Calculated properties

formula  theory  d_min (film–substrate) [Å]  interfacial dipole [eV]
rhombohedral HgIn (011̄2)/rhombohedral Ga₂O₃ (011̄2) junction  r²SCAN+rVV10  2.29  -0.09
tetragonal MoO₂ (100)/cubic Na₂S (110) junction  r²SCAN+rVV10  2.25  2.43
orthorhombic CuTe (001)/tetragonal GeO₂ (100) junction  r²SCAN+rVV10  3.32  -1.17
tetragonal TiSb₂ (110)/hexagonal MgTe (101̄0) junction  r²SCAN+rVV10  2.90  0.16
I41/amd Mo2N(001) on P-3m1 Mg3Sb2(10-11)  r²SCAN+rVV10  2.11  0.40
Fddd TiSi2(111) on P-4m2 AlInP2(100) [zincblende (110)]  r²SCAN+rVV10  2.26  -0.01
monoclinic TiO (201̄)/zinc-blende AlSb (100) junction  r²SCAN+rVV10  2.66  -1.55
Fm-3m ScAs(100) on R-3m CsICl2(11-20)  r²SCAN+rVV10  2.40  -0.04